Simulation summary

r2SCAN+rVV10 gives a surface Mo atom (bonded to 2 O and 10 Mo, and to N of the adsorbate; 1.0 Å below the adsorbate-free surface's top heavy atom) beside intact adsorbed NO on p(2×1)-O/Mo(110) (0.5 ML, threefold hollow) (coverage 0.89 per nm²) (remark: a bond of the surface opens) a smallest bond length d(Mo–O) of 2.02 Å, a distance from Mo to its farthest bonded O neighbor of 2.04 Å, a smallest bond length d(Mo–Mo) of 2.64 Å, a largest bonded Mo–Mo distance of 3.24 Å and a length of the Mo-N bond to the adsorbed species of 2.06 Å. r2SCAN+rVV10 gives a Mo atom (bonded to 2 O and 2 Cl, and to O of the surface) of intact adsorbed MoO2Cl2 on bare MgO (100) substrate (coverage 0.71 per nm²) (remark: a bond of the surface opens) a smallest bond length d(Mo–O) of 1.71 Å, a distance from Mo to its farthest bonded O neighbor of 1.72 Å, a smallest bond length d(Mo–Cl) of 2.31 Å, a distance from Mo to its farthest bonded Cl neighbor of 2.45 Å, a Mo–O bond length to the surface of 1.97 Å and a vertical offset Δz from the highest non-H atom of the pre-adsorption surface of 2.4 Å. r2SCAN+rVV10 gives a Mo atom (in ClMoO2; bonded to 2 O and Cl, and to 2 O of the surface) of the adsorbed product of the step O-H* + MoO2Cl2 → O-MoO2Cl* + HCl on hydroxylated monoclinic HfO2(-111), with 2.3 terminal OH and 2.3 bridging OH per nm² (coverage 0.76 per nm²) (remark: the product may have lower forms) a smallest bond length d(Mo–O) of 1.75 Å, a distance from Mo to its farthest bonded O neighbor of 1.77 Å, a Mo-Cl bond distance of 2.27 Å, a minimum Mo–O bond distance to the substrate of 1.78 Å, a longest Mo–O bond length to the surface of 2.16 Å and a vertical offset Δz from the highest non-H atom of the pre-adsorption surface of 0.7 Å. r2SCAN+rVV10 predicts that a Mo atom (in ClMoO2; bonded to 2 O and Cl, and to O of the surface) of the adsorbed product of the step O-H* + MoO2Cl2 → O-MoO2Cl* + HCl on In₂O₃(111) (bixbyite, hydroxylated, bridging OH: 3.4 nm⁻²) (coverage 0.56 per nm²) (remark: the product may have lower forms) has a smallest bond length d(Mo–O) of 1.73 Å, a distance from Mo to its farthest bonded O neighbor of 1.74 Å, a Mo-Cl bond distance of 2.26 Å, a Mo–O bond length to the surface of 1.72 Å and a vertical offset Δz from the highest non-H atom of the pre-adsorption surface of 1.3 Å. r2SCAN+rVV10 predicts that a Mo atom (in ClMoO2; bonded to 2 O and Cl, and to 2 Pt of the surface) of the adsorbed product of the step MoO2Cl2 → MoO2Cl* + Cl* on clean Pt(111) (coverage 0.94 per nm²) (remark: the program warned about the relaxation's electronic state; the product may have lower forms) has a smallest bond length d(Mo–O) of 1.68 Å, a distance from Mo to its farthest bonded O neighbor of 1.77 Å, a Mo-Cl bond distance of 2.26 Å, a minimum Mo–Pt bond distance to the substrate of 2.48 Å, a longest Mo–Pt bond length to the surface of 3.17 Å and a vertical offset Δz from the highest non-H atom of the pre-adsorption surface of 2.3 Å.